First-principles data

compound, symmetry, theory, result
rhombohedral Zn₂AgBa, R3̄m, LDA+SOC, enthalpy of formation -0.19 eV atom⁻¹
monoclinic VCsAs₂S₇, C2, DFT-PBEsol, enthalpy of formation -0.44 eV atom⁻¹
ZrV2N, Cmmm, DFT-r2SCAN, V/N 13.4 Å³ per atom
tetragonal GaAsS₄, I4̄, DFT-HSE06, compression modulus 21 GPa